{"compound": "Li14Si3O13", "space_group": "C2", "method": "DFT-HSE06", "theoretical smallest valence-to-conduction band separation at the same k-point [eV]": 6.65}
{"compound": "Cu2CdO4", "space_group": "P2/c", "method": "DFT-HSE06", "theoretical smallest valence-to-conduction band separation at the same k-point [eV]": 2.09}
{"compound": "InScNa2Br6", "space_group": "P-3", "method": "DFT-HSE06", "theoretical smallest valence-to-conduction band separation at the same k-point [eV]": 3.55}
{"compound": "W2CoNiSi2", "space_group": "Cmcm", "system": "no spin", "method": "DFT-r2SCAN", "modulus of elasticity in shear [GPa]": 173, "Young's modulus E [GPa]": 436}
{"compound": "MnAc4", "space_group": "P-3m1", "method": "DFT-r2SCAN", "ΔH_f [eV per atom]": 0.14}
{"compound": "CeFeGe3", "space_group": "I4mm", "method": "DFT-PBE", "ΔH_f [eV per atom]": -0.51}
{"compound": "Sc3PS2Br2", "space_group": "Immm", "method": "r²SCAN+rVV10", "volume per atom [Å3/atom]": 23.4}
{"compound": "Cr2Y2O7", "space_group": "I41/a", "method": "DFT-HSE06", "theoretical electronic band gap [eV]": 2.02}
{"compound": "VNbF6", "space_group": "P63/mmc", "method": "r²SCAN+U", "volume per atom [Å3/atom]": 16.4}
{"compound": "RuLaBa2O6", "space_group": "C2/m", "method": "DFT-r2SCAN", "theoretical density [g/cm^3]": 6.47, "energy above the convex hull of competing phases [meV atom⁻¹]": -35, "energy of cohesion [eV per atom]": 5.79}
{"compound": "Sn3TlSrCs3", "space_group": "Cc", "method": "DFT-HSE06", "theoretical smallest valence-to-conduction band separation at the same k-point [eV]": 0.87}
{"compound": "MnTlAs", "space_group": "P4/nmm", "method": "DFT-r2SCAN", "volume per atom [Å3/atom]": 24.5}